Calculated properties

crystal & symmetry & functional & result \\
\hline
LaPd$_{4}$S$_{2}$ & P4$_{2}$/mnm & DFT (r2SCAN) & volume 17 A^3/atom \\
SrSn$_{2}$F$_{6}$ & C2/c & DFT (r2SCAN) & electron m* at 13° relative to the c axis 0.71 m₀; conduction-band effective mass along b 1.4 m₀; effective electron mass at 13° to the a* axis 1.9 m₀ \\
CH$_{3}$NH$_{3}$SnCl$_{3}$ & Pm & r2SCAN+rVV10 & average net Bader charge per N atom -1.11 e; average net Bader charge per H atom 0.28 e; average net Bader charge per Sn atom 1.31 e; average net Bader charge per C atom 0.26 e; average net Bader charge per Cl atom -0.71 e \\
Ba$_{3}$Zn$_{11}$ & Immm & DFT (r2SCAN) & interband imaginary permittivity ε″ at 0.5 eV 76; interband imaginary permittivity ε″ at 0.75 eV 45; interband imaginary permittivity ε″ at 1 eV 33; interband imaginary permittivity ε″ at 1.25 eV 22; interband imaginary permittivity ε″ at 1.5 eV 20; interband imaginary permittivity ε″ at 2 eV 17 \\